Calculated properties

- SrMg(BF4)F3 (P21/m): r2SCAN+rVV10 modulus of elasticity in shear 26 GPa, elastic modulus 71 GPa
- SrZn2 (P6/mmm, #191): r²SCAN magnetic moment 0.00 Bohr magnetons per atom
- VSi2O2N2 (P-3m1): r2SCAN+rVV10 density ρ 3.91 g/cm^3, energy relative to the most stable decomposition products 131 meV per atom, E_coh 6.21 eV/atom
- CsSrVO4 (Cmcm, #63): PBE cell volume per atom 18.7 Å^3/atom
- BiOF (I4/m, #87): PBE density ρ 6.43 g/cm^3, energy relative to the most stable decomposition products 100 meV per atom, E_coh 3.97 eV/atom; vs expt.: BiOF (zavaritskite, P4/nmm): density 9.21 g/cm³ (calculated from X-ray cell)
- Cs2InSbCl6 (R-3, #148): r²SCAN magnetic moment 0.00 Bohr magnetons per atom
- TiAl3-type NbGa3: r²SCAN magnetic moment 0.00 Bohr magnetons per atom
- LiLuGe2O6 (P-31c, #163): r²SCAN ΔH_f -2.43 eV/atom
- K2PH2 (Cm, #8): r²SCAN cell volume per atom 23.0 Å^3/atom
- BaPtH4 (C2/c, #15): r²SCAN cell volume per atom 14.2 Å^3/atom
- Na3NbO4 (P2/c, #13): r²SCAN modulus of elasticity in shear 50.5 GPa, elastic modulus 124 GPa
- La2LuCl9 (Cmcm, #63): HSE06 cell volume per atom 28.7 Å^3/atom
- BaGaSiH (P-3m1): r²SCAN density ρ 4.69 g/cm^3, energy relative to the most stable decomposition products 11 meV per atom, E_coh 3.49 eV/atom
- Sc3Ru3BP2 (P-62m): PBE cell volume per atom 14.2 Å^3/atom
- Eu3Ga5 (Cmcm, #63): PBE highest magnetic moment on any atom 6.77 Bohr magnetons, magnetization 1.28 T, absolute DOS spin polarization at E_F 59 %, ferromagnetic stabilization energy relative to the lowest competing magnetic order 0.0 meV per magnetic atom
- YTaVB6 (P6mm): PBE magnetic moment 0.00 Bohr magnetons per atom
- CeMn2SiN (Cmcm, #63): r²SCAN magnetic moment 0.00 Bohr magnetons per atom
- CsCl-type GdZn: r²SCAN modulus of elasticity in shear 32 GPa, elastic modulus 82 GPa
- NaCo2O4 (Pmm2, #25): r2SCAN+U cell volume per atom 10.7 Å^3/atom
- Sr2AgFeO5 (Ima2, #46): r2SCAN+U density ρ 5.32 g/cm^3, energy relative to the most stable decomposition products 72 meV per atom, DOS(E_F) 0.10 per eV per atom
- Mg2S5 (Pc, #7): r²SCAN density ρ 2.54 g/cm^3, E_coh 3.36 eV/atom
- TiNbMoAl (F-43m, #216): PBE density ρ 6.64 g/cm^3, energy relative to the most stable decomposition products 47 meV per atom, E_coh 5.74 eV/atom, DOS(E_F) 0.18 per eV per atom; vs expt.: TiNbMoAl (bcc, Im-3m): density 6.5 g/cm³
- Ge2TeS (R3m, #160): PBE cell volume per atom 24.6 Å^3/atom
- KMnPO4·H2O (Pmn21, #31): r2SCAN+U magnetic moment 0.00 Bohr magnetons per atom
- CaBi2Al2O7 (R32): r²SCAN cell volume per atom 15.6 Å^3/atom
- Ba2Ru2O7 (C2, #5): r²SCAN density ρ 5.76 g/cm^3, energy relative to the most stable decomposition products 108 meV per atom, E_coh 5.16 eV/atom
- Ti3HgN (Pm-3m, #221): PBE magnetic moment 0.16 Bohr magnetons per atom
- NaCuFe2S4 (Cm, #8): r²SCAN cell volume per atom 22.0 Å^3/atom
- Ni7O8 (Fm-3m): PBE+U ΔH_f -1.09 eV/atom
- Sm3Hg5 (P-62m): r²SCAN ΔH_f -0.49 eV/atom
- MoN (Pnma, #62): PBEsol magnetic moment 0.00 Bohr magnetons per atom
- LiBa2PtO6 (Fm-3m, #225): r²SCAN highest magnetic moment on any atom 0.79 Bohr magnetons, magnetization 0.00 T, ferromagnetic stabilization energy relative to the lowest competing magnetic order -37 meV per magnetic atom